{"compound": "GaAlPSb", "space_group": "#25", "method": "PW91", "formation energy [eV/atom]": -0.3}
{"compound": "TaW3Ge2Si6", "space_group": "Cm", "method": "DFT (PBEsol)", "formation energy [eV/atom]": -0.4}
{"compound": "Ag₂Bi₂S₃Te₃", "space_group": "#8", "method": "DFT (PBEsol)", "remark": "doubtful: it includes the strain energy of another functional's geometry", "formation energy [eV/atom]": 0.0}
{"compound": "InGa2N3", "space_group": "Imm2", "method": "DFT (PBE)", "formation energy [eV/atom]": -0.2}
{"compound": "PrMnCo", "space_group": "Ima2", "method": "MACE-MPA-0 (machine-learned potential)", "remark": "doubtful: it relaxed to a cell whose proportions differ from the given one's by over 8%", "formation energy [eV/atom]": 0.0}
{"compound": "ZrTi₃Si₄", "space_group": "#6", "method": "PET-OMat-S (machine-learned potential)", "formation energy [eV/atom]": -0.8}
{"compound": "HfNbTiN₃", "space_group": "#44", "method": "vdW-DF-C09", "formation energy [eV/atom]": -2.0}
{"compound": "Mg₃Mn₂O₇", "space_group": "#36", "method": "PBE+U", "formation energy [eV/atom]": -2.4}
{"compound": "Li₂PbSiO₄", "space_group": "#152", "method": "DFT (PBEsol)", "formation energy [eV/atom]": -2.2}
{"compound": "TaPbSe₂", "space_group": "#187", "method": "DFT (LDA)", "remark": "doubtful: it includes the strain energy of another functional's geometry", "formation energy [eV/atom]": -0.7}
{"compound": "Ag2Sb", "space_group": "P4/nmm", "method": "r2SCAN+rVV10", "remark": "doubtful: it includes the strain energy of another functional's geometry", "formation energy [eV/atom]": 0.1}
{"compound": "HAlS₂", "space_group": "#62", "method": "DFT (PBE)", "remark": "doubtful: it relaxed to a cell whose proportions differ from the given one's by over 8%", "formation energy [eV/atom]": -0.8}